{"compound": "Ni4Ga3Ge", "space_group": "No. 146", "method": "r2SCAN meta-GGA", "bulk modulus [GPa]": 164}
{"compound": "ruthenium aluminide (100)/Ba2PCl(10-14)", "method": "r2SCAN+rVV10", "shortest distance across [Å]": 2.31, "interface dipole [eV]": 2.49}
{"compound": "Ni on amorphous ZrO2", "method": "r2SCAN meta-GGA", "remark": "a learned potential made the glass; this method failed a lab check: effective work function on HfO₂", "effective work function [eV]": 4.30}
{"compound": "V5C2", "space_group": "No. 15", "method": "r2SCAN meta-GGA", "shear modulus [GPa]": 127, "Young's modulus [GPa]": 329}
{"compound": "ZnH8C6O4", "space_group": "P-1", "method": "r2SCAN+rVV10", "bulk modulus [GPa]": 21}
{"compound": "P21/m Ta2Se3(10-1) on P-6m2 WC(11-20), fit 3", "method": "r2SCAN+rVV10", "work of separation [J/m²]": 1.25, "shortest distance across [Å]": 2.52, "contact potential [eV]": -0.167}
{"compound": "P4/nmm TaMoN(001) on P63/mmc Ru(10-10)", "method": "r2SCAN+rVV10", "work of separation [J/m²]": 2.93, "shortest distance across [Å]": 2.18, "contact potential [eV]": -2.05}
{"compound": "hafnium nitride (100)/beryllium telluride (110)", "method": "r2SCAN+rVV10", "remark": "this method failed a lab check: work of separation", "work of separation [J/m²]": 0.918}
{"compound": "aluminum(111)/bismuth tantalate (100), coincidence cell 2", "method": "r2SCAN+rVV10", "remark": "this method failed a lab check: work of separation", "work of separation [J/m²]": 1.88}
{"compound": "Mo0.25W0.75S2 on PtTeS", "method": "HSE06 with r2SCAN's spin-orbit shift", "theoretical lower sheet's gap [eV]": 1.23, "theoretical upper sheet's gap [eV]": 2.05}
{"compound": "rhodium(111)/BaAgP(11-20), coincidence cell 2", "method": "r2SCAN+rVV10", "shortest distance across [Å]": 2.29, "interface dipole [eV]": 2.44}
{"compound": "barium disilicate (100)/barium metasilicate (001) heterointerface", "method": "r2SCAN+rVV10 with HSE06 band edges", "valence offset (film less substrate) [eV]": -0.202, "conduction offset (film less substrate) [eV]": 0.0192}